Compound  Space group  System  Method  Remark  Result
Ti<sub>4</sub>Co  I4/m  -  SCAN  -  computed band gap 0.00 eV
CdZn2Sb2  P-3m1  -  HSE06  -  density of states within about 0.4 eV of the Fermi level 0.200 states/eV per atom
LiCu<sub>3</sub>  I4/mmm  -  v2-sregTM  -  density of states within about 0.4 eV of the Fermi level 0.289 states/eV per atom
Fe2PtPdSiGe  P4mm  1 + 1 superlattice  PBEsol  -  computed band gap 0.00 eV
ordered Cr<sub>2</sub>As<sub>0.5</sub>P<sub>0.5</sub>  P4/mmm  1 + 1 superlattice  r²SCAN  not the ground state; doubtful  bulk modulus 96 GPa
CoNiGa<sub>2</sub>  P4/mmm  1 + 1 superlattice  WC  -  density of states within about 0.4 eV of the Fermi level 0.517 states/eV per atom
Co<sub>4</sub>Al<sub>4</sub>GaGe  P-3m1  1 + 1 superlattice  r²SCAN  -  computed band gap 0.00 eV
Pd2AlCu  P4/mmm  1 + 1 superlattice  rev-vdW-DF2  -  density of states within about 0.4 eV of the Fermi level 0.212 states/eV per atom